Computed values

bare (110) face of copper, reaction [C5H14NSi]* + HfCl4 → Cl* + [C5H14NSi]HfCl3* at a full inhibitor layer of (dimethylamino)trimethylsilane (bound by SiMe3(NMe2) → SiC5H14N* + ½ H2; 1.9 per nm²), cell footprint 1.08 nm² by r2SCAN+rVV10 (remark: not checked against measurements) -> reaction energy (from the separated reactants to the adsorbed products) -1.06 eV
bare (110) face of tungsten, reaction [C4H9S]* + WOCl4 → Cl* + [C4H9S]WOCl3 at a full inhibitor layer of butanethiol (bound by BuSH → C4H9S* + ½ H2; 6.1 per nm²), cell footprint 1.48 nm² by rev-vdW-DF2//r2SCAN+rVV10 (remark: not checked against measurements) -> reaction energy (from the separated reactants to the adsorbed products) 0.77 eV, reaction energy (from the separated reactants to the separated products) 1.27 eV
OH-terminated amorphous SiO2 (4.1 OH nm⁻²), reaction AlH3(NMe3) → AlH3* + NMe3 (AlH3(NMe3) = trihydrido(trimethylamine)aluminium) at a full inhibitor layer of (dimethylamino)trimethylsilane (bound by SiMe3(NMe2) + H* → SiC3H9* + C2H7N; 2.8 per nm²), less one molecule per cell,, cell footprint 1.45 nm² by r2SCAN+rVV10 (remark: not checked against measurements; one patch of a glass that a learned potential made; the slab has a lower form) -> reaction energy (from the separated reactants to the separated products) 0.54 eV
OH-terminated amorphous HfO2 (6.7 OH nm⁻²), reaction O-H* + Hf(NMe2)4 → O-Hf(NMe2)3* + HNMe2 (Hf(NMe2)4 = tetrakis(dimethylamido)hafnium) at a full inhibitor layer of benzoic acid (bound by PhCOOH + OH* → C7H5O2* + H2O; 5.0 per nm²), less one molecule per cell,, cell footprint 1.19 nm² by rev-vdW-DF2//r2SCAN+rVV10 (remark: not checked against measurements; a surface atom is drawn up, over an unknown barrier; includes a rearrangement of the surface; one patch of a glass that a learned potential made; other bonds change too; the inhibitors move aside, over an unknown barrier) -> reaction energy (from the separated reactants to the separated products) 0.75 eV
bare TiN(100) surface, reaction [C4H9S]* + GaCl3 → Cl* + [C4H9S]GaCl2 at a full inhibitor layer of butanethiol (bound by BuSH → C4H9S* + ½ H2; 5.6 per nm²), cell footprint 1.78 nm² by optB88-vdW//r2SCAN+rVV10 (remark: not checked against measurements; other bonds change too; the reference layer relaxed to a lower form) -> reaction energy (from the separated reactants to the separated products) 0.88 eV
a-Si3N4 with 4.3 NH2/nm² and 4.3 NH/nm², reaction CCTBA → Co2(CO)5(C6H10)* + CO (CCTBA = dicobalt hexacarbonyl tert-butylacetylene), cell footprint 1.16 nm² by ωB97M-V//r2SCAN+rVV10 (remark: not checked against measurements; its edge-sharing tetrahedra may be unusually reactive; its electronic state is in doubt; one patch of a glass that a learned potential made; the reference surface relaxed to a lower form; the slab has a lower form) -> reaction energy (from the separated reactants to the adsorbed products) -0.38 eV, reaction energy (from the separated reactants to the separated products) -0.13 eV, desorption energy of the gaseous product 0.25 eV
bare Ru(0001), reaction Hf(NMe2)4 → C8H23HfN4* + H* (by C-H scission; Hf(NMe2)4 = tetrakis(dimethylamido)hafnium) at a full inhibitor layer of pentanenitrile (bound by BuCN → C5H8N* + ½ H2; 2.5 per nm²), less one molecule per cell,, 1.57 nm² cell by rev-vdW-DF2//r2SCAN+rVV10 (remark: not checked against measurements; no path to this product was searched) -> reaction energy (from the separated reactants to the adsorbed products) -1.90 eV
bare Mo(110), reaction Ru(cymene)(chd) → Ru(cymene)* + chd* (Ru(cymene)(chd) = (1,3-cyclohexadiene)(p-cymene)ruthenium), 1.12 nm² cell by RPBE//r2SCAN+rVV10 (remark: not checked against measurements) -> reaction energy (from the separated reactants to the adsorbed products, with the surface annealed) -1.21 eV
AlN(0001) with 0.75 ML NH2 and 0.25 ML NH3 on the surface Al atoms, after the reaction N-H* + MoO2Br2 → N-MoO2Br* + HBr, reaction MoO2Br* + H2 → MoHO2* + HBr, cell footprint 1.00 nm² by HSE06-D3(BJ)//r2SCAN+rVV10 (remark: not checked against measurements; the polar slab has an unscreened field; the precursor's own reaction is doubtful) -> reaction energy (from the separated reactants to the separated products) 1.45 eV
Cl-terminated Si(100)-(2×1), one Cl per surface dimer atom, reaction Cl* + MoOCl4 → MoOCl5* (bound by one of its O in the place of that Cl), cell footprint 1.18 nm² by HSE06-D3(BJ)//r2SCAN+rVV10 with a ωB97M-V cluster correction (remark: not checked against measurements) -> reaction energy (from the separated reactants to the adsorbed products) 0.49 eV
OH-terminated amorphous Al2O3 (7.2 OH nm⁻²), reaction O-[C8H11O2Si]* + MoCl5 → O-MoCl4* + [C8H11O2Si]Cl at a full inhibitor layer of trimethoxy(phenyl)silane (bound by SiPh(OMe)3 + H* → SiC8H11O2* + CH4O; 1.8 per nm²), cell footprint 1.11 nm² by r2SCAN+rVV10 (remark: not checked against measurements; a product has no bond to the surface, and might desorb; one patch of a glass that a learned potential made; the slab has a lower form) -> reaction energy (from the separated reactants to the adsorbed products) -1.23 eV